Simulation summary

With r2SCAN, we obtain for near-interfacial V_O (H added) in SiO2/Si(001) (depth in Si = 0.3 Å, relative to interface 1) (remark: one site in one model; its depth differs with its charge; the defect moves or rebonds away from this site; not checked against measurements) a H binding energy (positive if bound) relative to interstitial H 2.3 Å into amorphous SiO2, Fermi level at the CBM of Si of 0.16 eV.